Simulation summary

Zr3BSe2 (space group #194) (spin-orbit: if heavy) was studied in r²SCAN, where its electrical resistivity due to phonon scattering at 300 K in the direction of highest conductivity (r²SCAN plus any spin-orbit coupling correction) equals 18.36 micro-ohm cm, its r2SCAN electrical resistivity anisotropy ratio (max/min, including any SOC correction) equals 5.48, its ρ_ph(77 K) from Ziman's formula (r2SCAN, with any SOC correction) equals 2.75 micro-ohm cm, its relative increase in electron-phonon resistivity with temperature at 300 K in r²SCAN (spin-orbit correction included, if any) equals 0.413 % per K, its electron transport relaxation time τ_tr at 300 K (Drude model, r2SCAN, incl. any SOC correction) equals 16.7 fs and its Drude plasma energy at the r2SCAN level, with any correction for the spin-orbit interaction equals 3.40 eV.
Ge4TeSe3 (space group R3m) was studied in r2SCAN+rVV10, where its κ_lat along the a axis at 300 K from the phonon Boltzmann equation in r2SCAN equals 2.45 W/mK, its component of the lattice thermal conductivity tensor along b at 300 K (DFT-r2SCAN, BTE) equals 2.45 W/mK, its lattice thermal conductivity κ_L in the c direction at 300 K from the phonon BTE with the r2SCAN functional equals 1.72 W/mK, its MFP below which phonons contribute 50% of κ_lat at 300 K (r²SCAN, BTE) equals 8.8 nm, its κ_L (avg., isotopically pure, 300 K, r2SCAN-BTE) equals 2.24 W/mK and its four-phonon contribution to the total scattering rate of heat-carrying phonons at 300 K (BTE, r2SCAN) equals 9.0 %.
Within r²SCAN, AuRa (space group #63) is found to have a logarithmic average phonon frequency ω_log in r2SCAN of 5.2 meV and an electron–phonon coupling constant times mean square phonon energy of 13 meV².
RuRe3Y2(10-11) surface (space group #194) was studied in r²SCAN, where its WF equals 3.12 eV.